Simulation summary

| crystal | system | method | remark | result |
|---|---|---|---|---|
| homogeneous gas-phase protolytic reaction between Al(CH3)F2 and HF producing AlF3 and CH4 | - | ωB97X-D3(BJ) | - | singlet TS entropy relative to isolated reactants (T = 298 K, p = 1 bar) -144.4 J/(mol K); ΔZPE‡ (singlet, relative to separated reactants) 1.9 kJ/mol |
| homogeneous gas-phase protolytic reaction between Ta(CH3O)3(OH)2 and H2O producing Ta(CH3O)2(OH)3 and CH3OH | - | ωB97X-D3(BJ) | - | singlet TS entropy relative to isolated reactants (T = 298 K, p = 1 bar) -174.0 J/(mol K); ΔZPE‡ (singlet, relative to separated reactants) 1.5 kJ/mol |
| gas-phase ligand exchange Ru(Et)Cp(CO)2 + SiH(CH3)3 = RuHCp(CO)2 + Si(CH2CH3)(CH3)3 | - | ωB97X-D3(BJ) | - | singlet TS entropy relative to isolated reactants (T = 298 K, p = 1 bar) -192.0 J/(mol K); ΔZPE‡ (singlet, relative to separated reactants) 3.0 kJ/mol |
| gas-phase abstraction Sc(Me-amd)Cp2 + CH3 → Sc(CH3NC(CH2)NCH3)Cp2 + CH4 | Me-amd: N,N'-dimethylacetamidinate | ωB97X-D3(BJ) | - | activation entropy at 298 K and 1 bar relative to the separated reactants on the doublet surface -159.5 J/(mol K); ZPE(TS) − ΣZPE(isolated reactants) for the doublet path -0.9 kJ/mol |
| vapor-phase oxidative addition Rh(Me-amd)(CO)2 + N2H4 ⟶ Rh(Me-amd)(NH2)2(CO)2 | Me-amd: N,N'-dimethylacetamidinate | ωB97X-D3(BJ) | spin-contaminated | singlet TS entropy relative to isolated reactants (T = 298 K, p = 1 bar) -184.6 J/(mol K); ΔZPE‡ (singlet, relative to separated reactants) -3.2 kJ/mol |
| gas-phase reaction HfCl4 + Si(OH)3(Si(OH)3) → Hf(Si(OH)3)Cl3 + SiCl(OH)3 | second reactant: a molecular model of an oxygen vacancy, which is an Si-Si bond; surface modeled: silica | ωB97X-D3(BJ) | another of the model's groups binds in the highest saddle, which may lie too low | singlet TS entropy relative to isolated reactants (T = 298 K, p = 1 bar) -197.2 J/(mol K); ΔZPE‡ (singlet, relative to separated reactants) 4.9 kJ/mol |
| homogeneous gas-phase protolytic reaction between Zn(C2H5)(NH2) and NH3 producing Zn(NH2)2 and C2H6 | - | ωB97X-D3(BJ) | - | singlet TS entropy relative to isolated reactants (T = 298 K, p = 1 bar) -148.3 J/(mol K); ΔZPE‡ (singlet, relative to separated reactants) -5.7 kJ/mol |
| gas-phase ligand swap Ti(CH3CH(CH3)O)4 + SiH2Cl2 → Ti(CH3CH(CH3)O)3Cl + SiH2ClOCH(CH3)2 | - | ωB97X-D3(BJ) | - | singlet TS entropy relative to isolated reactants (T = 298 K, p = 1 bar) -209.8 J/(mol K); ΔZPE‡ (singlet, relative to separated reactants) 8.1 kJ/mol |
| gas-phase reaction Nb((CH3)3CN)(N(CH3)2)3 + SiH2Cl2 ⟶ Nb(SiH2ClNC(CH3)3)(N(CH3)2)3Cl, an addition | - | ωB97X-D3(BJ) | - | singlet TS entropy relative to isolated reactants (T = 298 K, p = 1 bar) -209.6 J/(mol K); ΔZPE‡ (singlet, relative to separated reactants) 10.9 kJ/mol |
| homogeneous gas-phase protolytic reaction between SiCl(CH3)3 and HI producing SiClI(CH3)2 and CH4 | - | ωB97X-D3(BJ) | - | singlet TS entropy relative to isolated reactants (T = 298 K, p = 1 bar) -145.0 J/(mol K); ΔZPE‡ (singlet, relative to separated reactants) 9.1 kJ/mol |
| homogeneous gas-phase protolytic reaction between Hf(CH3O)3F and CH3OH producing Hf(CH3O)4 and HF | - | ωB97X-D3(BJ) | - | singlet TS entropy relative to isolated reactants (T = 298 K, p = 1 bar) -155.3 J/(mol K); ΔZPE‡ (singlet, relative to separated reactants) -2.9 kJ/mol |
| protolysis reaction Al(CH3)2Cl(g) + (CH3)3CNH2(g) → Al((CH3)3CNH)(CH3)Cl(g) + CH4(g) | - | ωB97X-D3(BJ) | - | singlet TS entropy relative to isolated reactants (T = 298 K, p = 1 bar) -185.2 J/(mol K); ΔZPE‡ (singlet, relative to separated reactants) -4.5 kJ/mol |
| protolysis of cyclopentadienyl(nitrosyl)nickel by HCOOH in the gas phase, giving Ni(HCOO)(NO) and cyclopentadiene | - | ωB97X-D3(BJ) | spin-contaminated | singlet TS entropy relative to isolated reactants (T = 298 K, p = 1 bar) -141.9 J/(mol K); ΔZPE‡ (singlet, relative to separated reactants) -15.0 kJ/mol |
| protolysis reaction VCl4(g) + (CH3)3CNH2(g) → V((CH3)3CNH)Cl3(g) + HCl(g) | - | ωB97X-D3(BJ) | - | activation entropy at 298 K and 1 bar relative to the separated reactants on the doublet surface -167.6 J/(mol K); ZPE(TS) − ΣZPE(isolated reactants) for the doublet path -11.0 kJ/mol |
| oxo-transfer reaction IrCl(CO)3 + N2O → IrOCl(CO)3 + N2 in the gas phase | - | ωB97X-D3(BJ) | - | singlet TS entropy relative to isolated reactants (T = 298 K, p = 1 bar) -125.3 J/(mol K); ΔZPE‡ (singlet, relative to separated reactants) -8.6 kJ/mol |
| gas-phase formation of Sn(CH3)Cl3 and Ga(CH3)2Cl from SnCl4 and Ga(CH3)3 via ligand exchange | - | ωB97X-D3(BJ) | - | singlet TS entropy relative to isolated reactants (T = 298 K, p = 1 bar) -179.1 J/(mol K); ΔZPE‡ (singlet, relative to separated reactants) 7.2 kJ/mol |